DFT results

Formula & Space group & Case & Method & Remark & Result \\
\hline
(-111) surface of monoclinic ZrO2, bare at first, then loaded with 0.8 HF per nm² & - & surface unit cell of 1.33 nm² & r2SCAN+rVV10 & from a provisional projection & mean ICOHP of the intact O–Zr back bonds before modification, for surface O bonded to 1 H of the added atoms -6.47 eV; average O-Zr back-bond ICOHP after surface modification (unbroken bonds, surface O with 1 added H) -3.70 eV \\
O vacancy close to the Si(001)/Si4O5N2 interface & - & at a depth of 1.3 Å in amorphous Si4O5N2 from interface 2, 2-fold coordinated by Si & HISS & one site in one model; one charge is only metastable; the same calculation in HSE06 missed its lab check & ε(+2/0) − E_VBM, Si -0.72 eV; ε(+1/0) − E_VBM, Si -1.57 eV \\
gaseous CBr2⁺ & - & doublet, cation of: dibromomethylene & ωB97X-D3(BJ) & - & harmonic frequency ω_1 (of 3 modes, lowest first) 217 1/cm; harmonic frequency ω_2 (of 3 modes, lowest first) 577 1/cm; harmonic frequency ω_3 (of 3 modes, lowest first) 1098 1/cm \\
quartz (silica) & P3221 & fluorine–hydrogen defect pair (F_O–H_i), charge +1, spin 1/2, about C1 symmetry, nucleus: O with 2 Si at 1.57 to 1.62 Å, 2.25 Å from the atom with the most spin & PBEsol on HSE06 geometries & this charge is never the stable one & isotropic ¹⁷O HFCC -45.6 MHz; ¹⁷O anisotropic hfi parameter (A∥ − a)/2 -10.4 MHz; nuclear quadrupole coupling constant of ¹⁷O -5.47 MHz; Voronoi atomic spin population ρ 0.061 electrons \\
Ta cluster of 2 atoms on θ-TaN(0001) with the next N layer fully replaced by NH & - & lowest-energy isomer located, incl. any surface reaction & PBEsol & the same calculation in r2SCAN+rVV10 missed its lab check; it reacts with the surface, and a lower structure may well be missing; an idealized termination & island binding energy per atom with respect to well-separated adatoms (> 0 if bound) 0.36 eV; E_form per atom (vs. bulk metal) -0.38 eV; energy released per atom on forming the adsorbed cluster from free gas-phase atoms (positive if exothermic) 9.32 eV \\
gaseous AlH2(PH3) & - & name: dihydrido(phosphine)aluminium & ωB97X-D3(BJ) & - & distance from central Al to ligand H 1.597 angstrom; internuclear separation R(Al–P) 2.463 angstrom; angle H-Al-H 121 degrees; bond angle ∠(H–Al–P) 99 degrees \\
attack of HF in water that breaks the Ge-Ge bond of Ge(SiH3)2(OH)-GeH3 (a model cluster for SiGe) & - & 1 M etchant, 3 more waters treated explicitly, direct channel with no intermediate adduct, distinct from the lowest-lying path found & r2SCAN-D4/SMD//B3LYP-D4 & this method missed its lab check; ωB97M-V's barriers for Ge and SiGe are far above those from measured etch rates & overall free-energy barrier ΔG‡ (25 °C, largest climb from the reactants or any earlier minimum) 135.1 kJ mol⁻¹ \\
Au & Fm-3m & Co on Au's site & r2SCAN & - & point-defect relaxation volume from a 216-site supercell calculation -4.6 Å3; minimum interatomic distance between the defect atom and Au 2.86 angstrom; net atomic charge of the Co defect atom from Bader analysis 0.66 e; local magnetic moment of the Co defect atom, positive when parallel to the cell's total moment 2.07 Bohr magnetons \\